Within transition-state theory on rev-vdW-DF2//r2SCAN+rVV10, H2O adsorbed on a full inhibitor layer of butylamine (bound by BuNH2 → C4H10N* + ½ H2; 2.5 per nm²) on clean ruthenium (0001) surface (1.57 nm² supercell, gas pressure 10 Pa) (remark: r2SCAN+rVV10 missed its lab check on layers' densities and losses) is found to have a log10 of the equilibrium fractional coverage by the intact molecule, ignoring reactions (250 °C) of -5.5.

Within transition-state theory on optB88-vdW//r2SCAN+rVV10, ethanol adsorbed on clean molybdenum (110) surface (1.12 nm² supercell, gas pressure 10 Pa) (remark: not checked against measurements) is found to have a log10 of the equilibrium fractional coverage by the intact molecule, ignoring reactions (250 °C) of -3.8.

Within transition-state theory on HSE06-D3(BJ)//r2SCAN+rVV10, (cyclopentadienyl)tris(dimethylamido)hafnium adsorbed on a full inhibitor layer of butylphosphonic acid (bound by BuPO3H2 + OH* → PC4H10O3* + H2O; 3.4 per nm²), less one molecule per cell, on amorphous SiO2 with 4.1 OH/nm² (1.45 nm² supercell, gas pressure 10 Pa) (remark: not checked against measurements; one patch of a glass that a learned potential made; the slab has a lower form; with estimated vibrations) is found to have a log10 of the equilibrium fractional coverage by the intact molecule, ignoring reactions (250 °C) of -5.6.

Hf(NO3)4 adsorbed on a full inhibitor layer of aniline (bound by aniline → C6H6N* + ½ H2; 5.4 per nm²), less one molecule per cell, on bare Cu(111) (1.48 nm² cell, gas at 10 Pa) was studied in transition-state theory on optB88-vdW//r2SCAN+rVV10 (remark: not checked against measurements; with estimated vibrations), where its log10 of the equilibrium fractional coverage by the intact molecule, ignoring reactions (250 °C) equals -8.4.

Within transition-state theory on optB88-vdW//r2SCAN+rVV10, bis(ethylbenzene)molybdenum adsorbed on a full inhibitor layer of ethanol (bound by EtOH → C2H5O* + ½ H2; 6.7 per nm²), less one molecule per cell, on pristine (100) surface of TiN (1.78 nm² supercell, gas pressure 10 Pa) (remark: not checked against measurements; with estimated vibrations) is found to have a log10 of the equilibrium fractional coverage by the intact molecule, ignoring reactions (250 °C) of -5.0.

MoCl5 adsorbed on a full inhibitor layer of acetic acid (bound by AcOH + OH* → C2H3O2* + H2O; 5.4 per nm²) on amorphous Al2O3 with 7.2 OH/nm² (1.11 nm² supercell, gas pressure 10 Pa) was studied in transition-state theory on HSE06-D3(BJ)//r2SCAN+rVV10 (remark: not checked against measurements; one patch of a glass that a learned potential made; the reference layer relaxed to a lower form; the slab has a lower form; with estimated vibrations), where its log10 of the equilibrium fractional coverage by the intact molecule, ignoring reactions (400 °C) equals -6.9.

TaCl5 adsorbed on a full inhibitor layer of aniline (bound by aniline → C6H6N* + ½ H2; 2.0 per nm²) on clean tungsten (110) surface (1.48 nm² supercell, gas pressure 10 Pa) was studied in transition-state theory on optB88-vdW//r2SCAN+rVV10 (remark: not checked against measurements; the inhibitors move aside, over an unknown barrier; with estimated vibrations), where its log10 of the equilibrium fractional coverage by the intact molecule, ignoring reactions (400 °C) equals 0.0.

Butyltrihydroxysilane adsorbed on amorphous HfO2 with 6.7 OH/nm² (1.19 nm² supercell, gas pressure 10 Pa) was studied in transition-state theory on HSE06-D3(BJ)//r2SCAN+rVV10 (remark: not checked against measurements; one patch of a glass that a learned potential made), where its log10 of the equilibrium fractional coverage by the intact molecule, ignoring reactions (250 °C) equals 0.0.